## TaS3 (space group C2/m), r2SCAN-relaxed structure, b < c < a
PBEsol + Boltzmann transport with a constant mean free path results
remark: the same calculation in r2SCAN missed its lab check; without dispersion, so weakly bound layers or chains may lie too far apart; the mean Hall coefficient's sign depends on the scattering that is assumed; may not be converged; so anisotropic that a polycrystal's value can lie far from the mean; numerically unsure, as it hardly conducts in one direction
295 K ordinary Hall coeff. (low field, avg. over directions, − for electrons, + for holes): 10.4 ×10⁻¹⁰ m³/C

## CaCuSn (space group Imm2), after r2SCAN structural relaxation, unit cell with a < c < b
PBEsol + Boltzmann transport with a constant relaxation time results
remark: the same calculation in r2SCAN missed its lab check on Hall coefficients for a constant mean free path; so anisotropic that a polycrystal's value can lie far from the mean
ordinary Hall coefficient R0 at 295 K in a weak field parallel to a (negative for electron-like carriers): 3.67 ×10⁻¹⁰ m³/C
weak-field ordinary Hall coefficient at 295 K with the magnetic field along the b axis: 13.4 ×10⁻¹⁰ m³/C
295 K low-field ordinary Hall coefficient (B along c, electrons negative, holes positive): 5.92 ×10⁻¹⁰ m³/C
295 K ordinary Hall coeff. (low field, avg. over directions, − for electrons, + for holes): 7.67 ×10⁻¹⁰ m³/C

## VP2 (space group C2/m), r2SCAN-relaxed structure, b < c < a
LAK + Boltzmann transport with a constant mean free path results
remark: the same calculation in r2SCAN missed its lab check; a component's sign depends on the scattering that is assumed
295 K ordinary Hall coeff. (low field, avg. over directions, − for electrons, + for holes): -2.66 ×10⁻¹⁰ m³/C